First-principles data

With r2SCAN meta-GGA, we obtain for an In atom (bonded to 6 O; 3.41 Å from the defect) at an O vacancy holding one H (charge +1; as H on metal; the missing O was bonded to 2 Ga and 1 Zn; nearest metals Ga at 1.9 Å, Zn at 2.4 Å, Ga at 2.9 Å, Ga at 3.0 Å and In at 3.5 Å) in amorphous form of InGaZnO₄ (remark: not checked against measurements; a learned potential made the glass; without the cell's charged background, about 0.2 eV higher per unit of positive charge; with the core hole its sign may differ) an initial-state chemical shift of the In 1s binding energy from its mean in the defect-free film of -0.25 eV and an In 1s binding energy shift in the initial-state approximation, relative to the same atom without the defect of 0.04 eV.
Calculations on tricarbonyl(cycloheptatriene)molybdenum adsorbed on a full inhibitor layer of (dimethylamino)trimethylsilane (bound by SiMe3(NMe2) → SiC5H14N* + ½ H2; 2.0 per nm²) on bare Mo(110) (1.54 nm² cell, gas at 10 Pa) with transition-state theory on optB88-vdW//r2SCAN+rVV10 (remark: not checked against measurements; it binds more strongly between the inhibitors; with estimated vibrations) yield a log10 of the equilibrium fractional coverage of the molecular (non-dissociated) precursor state at 250 °C, ignoring its reactions of -7.8.
Calculations on an adsorbed Cu monomer on Ru(0001) stretched biaxially by 1.5% with r2SCAN+rVV10 yield a d(ad–Ru), shortest, most stable site of 2.49 Å, a height h at the preferred adsorption site, above the top atom of the clean surface of 1.88 Å, a q_Bader at the most stable adsorption site of 0.05 e and a Hirshfeld spin moment (absolute value) of the adsorbed atom at its global-minimum adsorption site of 0.00 Bohr magnetons.
With PBEsol on HSE06 geometries, we obtain for a complex of substitutional titanium on the hafnium site and an oxygen monovacancy in monoclinic HfO₂ (space group P2₁/c, #14) (charge +1, spin 1/2, on the O site with 3 Hf at a mean 2.08 Å, about C1 symmetry, nucleus: O with 1 Ti at 1.96 Å and 2 Hf at 2.09 to 2.15 Å, 1.96 Å from the atom with the most spin) a Fermi contact hyperfine coupling a_iso of ¹⁷O of 3.90 MHz, an electron–nuclear dipolar coupling constant T for ¹⁷O (A∥ = A_iso + 2T) of -1.79 MHz, a ¹⁷O NQCC of -1.27 MHz and a Voronoi atomic spin population ρ of 0.003 electrons.
Calculations on substitutional tin on the indium site in monoclinic ordered In₀.₁₂₅Al₀.₈₇₅N (space group Cm, #8) (ordered alloy) with r2SCAN meta-GGA (remark: this charge state isn't settled) yield a d_min(Sn–N), q = 0 of 2.09 Å and a Δr(Sn) from the lattice site, q = 0 of 0.12 Å.
Calculations on the reaction O-H* + Si(OH)(OtBu)3 → O-Si(OtBu)3* + H2O (Si(OH)(OtBu)3 = tris(tert-butoxy)(hydroxy)silane) on methylated amorphous SiO2 (a model of SiOCH), with 2.8 Si-CH3 and 1.4 OH per nm² (1.45 nm² cell, gas at 10 Pa) with transition-state theory on HSE06-D3(BJ)//r2SCAN+rVV10 (remark: r2SCAN+rVV10 missed its lab check on sticking probabilities; one patch of a glass that a learned potential made; the slab may have a lower form; with estimated vibrations) yield a log k (base 10, k in s⁻¹) for the surface reaction from the adsorbed state at 250 °C of -4.4.
With HSE06 hybrid DFT, we obtain for diffusion of interstitial tantalum in diamond cubic Si (path: the lowest for long-range travel, charge +1) (remark: the same calculation in r2SCAN missed its lab check) an activation volume for migration (positive when the barrier increases with pressure) of 12.6 Å3, a strain derivative of the migration barrier for biaxial strain in the (001) plane (tensile positive), minimum over orientations of -141 meV/%, a maximum ∂Em/∂ε_biax over orientations, (001) plane, tensile strain positive of -70 meV/%, a min. dE_m/dε over orientations (uniaxial stress ∥ [110], tensile ε > 0) of -109 meV/% and a highest change in migration barrier per unit tensile strain over all orientations, uniaxial stress along [110] of 22 meV/%.
Calculations on Ag on Zr's site in monoclinic ZrO2 (space group P21/c) (in its lowest form at each charge) with HSE06 hybrid DFT (remark: the supercell may bias an open shell's anisotropy; not checked against measurements) yield a (-2/-3) charge transition level above the VBM at -1.5% hydrostatic volume change of 2.899 eV, a (-2/-3) charge transition level above the VBM at +1.5% hydrostatic volume change of 2.710 eV, an ε(-2/-3) − E_VBM at -2% biaxial (001) strain of 2.952 eV, an ε(-2/-3) − E_VBM at +2% biaxial (001) strain of 2.614 eV, a Fermi level above EV at which the stable charge state changes between -2 and -3, at -1% strain under uniaxial stress along [100] of 2.877 eV and a Fermi level above EV at which the stable charge state changes between -2 and -3, at +1% strain under uniaxial stress along [100] of 2.724 eV.
With ωB97M-V//ωB97X-D3(BJ), we obtain for formation of the OH⁻ fragment ion from gas-phase Sn(OH)₄⁻ by neutral loss of Sn(OH)₃ (remark: not checked against measurements) an energy change on dissociation at 0 K of 3.09 eV.
Calculations on the gas-phase dissociative electron attachment e⁻ + PhCOOH → Ph + HOCO⁻ (parent molecule: benzoic acid) with r2SCAN-D4//ωB97X-D3(BJ) (remark: not checked against measurements) yield a thermochemical threshold Eth(0 K) of 3.08 eV.
Calculations on a pair of neutral Nb and Tl atoms in vacuum (lowest unrestricted SCF solution located) with scalar-relativistic r2SCAN yield a ⟨S²⟩ at 0.8 Å of 2.00, a ⟨S²⟩ at 0.9 Å of 2.00, a ⟨S²⟩ at 1 Å of 2.07, a ⟨S²⟩ at 1.1 Å of 2.09, a ⟨S²⟩ at 1.2 Å of 2.22 and a ⟨S²⟩ at 1.3 Å of 6.02.